Simulation summary

Crystal	System	Functional	Density of electronic states g(E) within roughly 0.2 eV on either side of the Fermi level [states/eV per atom]	Mean Fermi velocity ⟨vF⟩ [10⁵ m/s]	Strain energy [meV/atom]	Average in-plane stress (tensile positive) [GPa]
NiAs-type palladium monotelluride	+1% biaxial strain in the (0001) plane, other dimensions held	N12	0.516	5.824	2.884	2.335